Computed values

formula; symmetry; functional; remark; formation energy from the elements [eV per atom]; experimental value
monoclinic In2Al2PSbAs2; Pm; DFT-HSE06; -; -0.40; -
CdHe2TiF6; Fm-3m; r2SCAN+D3(BJ); -; -2.58; -
orthorhombic NaInSeTe; I212121; DFT-r2SCAN; -; -0.87; -
In3B2P3As2; Imm2; MACE-MPA-0 (machine-learned potential); -; 0.08; -
Hf3NbCN3; Immm; r2SCAN+SOC; -; -1.58; -
tetragonal Mg2PtAg; P4/mmm; DFT-PBEsol; -; -0.53; -
monoclinic Y4SeS5; Cm; r2SCAN+D3(BJ); doubtful: it includes the strain energy of another functional's geometry; -2.45; -
rhombohedral Ba3Bi2O8; R-3m; DFT-PBEsol; -; -1.79; -
hexagonal TiCuGe; P-62m; DFT-r2SCAN; -; -0.44; -
trigonal ZrSnPtS6; P3m1; optB88-vdW; -; -0.97; -
monoclinic Rb2LuSbTe4; P2/m; optB88-vdW; -; -1.04; -
tetragonal RbN3; P4/mmm; SevenNet-l3i5+D3(BJ) (machine-learned potential); -; -0.27; RbN3 (I4/mcm): formation enthalpy -0.42 kJ/mol (298 K)
orthorhombic WSnO4; Cmmm; DFT-PBEsol; -; -1.70; WSnO4 (phase not stated): formation enthalpy -1163 kJ/mol (298 K)
tetragonal TiRh2Pd; P4/mmm; r2SCAN-L; -; -0.57; -
Ca3Zn3BiP2H3; R3; DFT-r2SCAN; -; -0.70; -
orthorhombic Al3BP3As; Pmm2; r2SCAN+D3(BJ); -; -0.43; -